First-principles data

hybrid DFT (HSE06) gives an In-on-Hf substitution (In_Hf) in ferroelectric orthorhombic HfO₂ (net spin 1 μB at charge -2 and 0 μB at charge -3) (remark: one charge is never the lowest (negative U); the same atoms are lower as another defect) a configuration coordinate displacement ΔQ for the -2/-3 transition of 5.90 amu^½ Å and a peak atomic displacement for the -2/-3 charge-state pair of 0.53 Å.
r2SCAN ΔSCF on r2SCAN+rVV10 geometries gives an N atom (in C6H17HfN2O; bonded to 2 C and Hf) of the adsorbed product of the step O-Hf(NEtMe)3* + H2O → O-Hf(NEtMe)2(OH)* + HNEtMe (earlier: Hf(NEtMe)4 binds at O-H and loses NEtMe as HNEtMe) on amorphous InGaZnO₄ with 6.9 OH groups/nm² (coverage 0.86 per nm²) (remark: not checked against measurements; one small patch, and a learned potential made the glass; the surface is metastable, as it has a lower form; the product may have lower forms) a N 1s binding energy shift vs. N bound to 2 C and Hf in gaseous TEMAH of -1.00 eV, a ΔBE_initial-state(N 1s) vs. N bonded to 2 C and Hf in Hf(NEtMe)4(g) of -0.26 eV and a N 1s core-level shift (final-state part only) vs. N bonded to 2 C and Hf in gas-phase tetrakis(ethylmethylamino)hafnium of -0.74 eV.
transition-state theory on r2SCAN on r2SCAN+rVV10 geometries predicts that one He atom in Na₂Si₂O₅ with an amorphous structure (remark: not checked against measurements; a learned potential made the glass; uncertain by an order of magnitude or more; a real film may be far more permeable; in some cells the top is approximate, as no saddle converged) has a log10 permeability in mol/(m s Pa) at 25 °C (dilute-gas limit, median of 5 cells) of -23.8, a log10 permeability in mol/(m s Pa) at 200 °C (dilute-gas limit, median of 5 cells) of -19.7 and a log10 permeability in mol/(m s Pa) at 400 °C (dilute-gas limit, median of 5 cells) of -17.6.
rev-vdW-DF2 gives the band of the Ge-O stretch of OH bonded to Ge (one mode per cell) at the reacting site before the step Ge-O-H* + HfCl4 → Ge-O-HfCl3* + HCl (earlier: GeCl4 binds at O-H and loses Cl as HCl, then H2O replaces the grafted group's Cl with OH, releasing HCl (three times)) on α-cristobalite SiO₂(101) with a single-silanol density of 4.9 nm⁻² (1.6 nm² cell) (remark: not checked against measurements) an IR intensity per cell from the dynamic dipole normal to the surface of 0.2 km/mol.
r2SCAN+rVV10//rev-vdW-DF2 predicts that the reaction HCOOH* → HCO* + OH* on Ir(111) precovered with 1.9 (MeCp) per nm² (1.61 nm² cell) (remark: not checked against measurements) has an energy of reaction with all species adsorbed separately of -0.11 eV.
DD-PBE0 on HSE06 geometries predicts that a Cu-on-La substitution (Cu_La) in A-La₂O₃ (charge +2, spin 1, about C1 symmetry, nucleus: La with 7 O at 2.29 to 2.70 Å, 2.69 Å from the atom with the most spin) (remark: a lower, rearranged state exists) has a Voronoi atomic spin population ρ of 0.012 electrons.
DFT (r2SCAN) predicts that interstitial C at the Si-terminated CoSi₂(111) ∥ Ta-terminated WC-prototype TaN(0001) coincidence interface (one solute atom per 0.86 nm², matched at 7:12 surface cells, rotated by 10.9°, TaN strained by -2.2% and -2.2%) (remark: not checked against measurements; an idealized interface, with no sites tried inside the TaN; it's nearly two separate defects in one place; the conductor would break within itself first) has a free-surface segregation energy from its most stable form, which pushes one Co off its site into an interstice, in bulk CoSi2 (negative if bound) (solute on the CoSi2 fracture surface) of -1.05 eV.
rev-vdW-DF2 predicts that the reaction Rh(CH2CHCHCH2)(Cp)* → Rh(CH2CHCCH2)(Cp)* + H* on Rh(211) precovered with 7.9 NH per nm² (1.78 nm² cell) (remark: this method missed its lab check on clean surfaces' barriers) has an activation energy (Ea) relative to the adsorbed reactant state of 0.74 eV and a saddle-point energy with respect to the gaseous reactant of -0.22 eV.